Simulation summary

## iron(II) selenide in P63mc, no. 186
rev-vdW-DF2 results
remark: doubtful
energy per atom referenced to the P4/nmm structure: 343.8 meV per atom

## WS3 in P6/mmm
SevenNet-l3i5 (machine-learned potential) results
remark: doubtful: it includes the strain energy of another functional's geometry
energy per atom referenced to the P4/nmm structure: 25.17 meV per atom

## bismuth oxide fluoride in R-3m, no. 166
LDA results
energy per atom referenced to the P4/nmm structure: 11.80 meV per atom

## rhombohedral YOF in R-3m, started as C2/m
PBEsol results
energy per atom referenced to the P4/nmm structure: -12.04 meV per atom

## hexagonal nickel(II) selenide
LDA results
remark: doubtful: it includes the strain energy of another functional's geometry
energy per atom referenced to the P4/nmm structure: -44.52 meV per atom

## Pb2SSe in P4mm
LDA (VWN) results
remark: doubtful: it includes the strain energy of another functional's geometry
energy per atom referenced to the P4/nmm structure: 3.09 meV per atom